| Compound | Symmetry | Case | Method | Result |
|---|---|---|---|---|
| Zn2Co3Fe3C2 | P4mm | (001) plane strained biaxially by +2% | DFT-PBE | density of states within about 0.2 eV of the Fermi level 0.782 states/eV per atom; spin polarisation near the Fermi level -65.29 %; largest spin moment on one atom 1.486 μB |
| NiFe3N | Pm-3m | - | DFT-r2SCAN | density of states within about 0.2 eV of the Fermi level 0.644 states/eV per atom; spin polarisation near the Fermi level -77.22 % |